First-principles data

r2SCAN gives a near-interface hydrogen interstitial in a-Al$_2$O$_3$/bixbyite-In$_2$O$_3$(001) (7.3 Å into the bixbyite In2O3 from interface 1, bonded to 1 O at charge +1, bonded to 2 In at charge -1) (remark: one site in one model; one charge is only metastable; its depth differs with its charge; the same calculation in HSE06 missed its lab check) a transition level above valence band of bixbyite In2O3 (+1/0) of 4.43 eV and a transition level above valence band of bixbyite In2O3 (+1/-1) of 3.02 eV.